## zb-Al0.67Sc0.33N supercell with Mg substituted at 6.25% of the cation positions and 2.08% of the N positions emptied to compensate, zero external stress, random alloy modelled by one Al29Sc16Mg3N47 SQS
LDA results
remark: not checked against measurements
energy relative to the wurtzite phase: 132.6 meV per formula unit

## aqueous cleavage of the Si-F bond of Si(OSiH3)3-F (a cluster model of fluorinated SiO2) by OH⁻, explicit solvation by 3 further H2O, 1 mol dm⁻³ etchant, by an associative mechanism
ωB97M-V/SMD//B3LYP-D4 results
remark: this method missed its lab check; no saddle was found, so a constrained structure stands in for it
Gibbs energy of the first transition state relative to the separated reactants (Si-O forms, 25 °C): 42.8 kJ/mol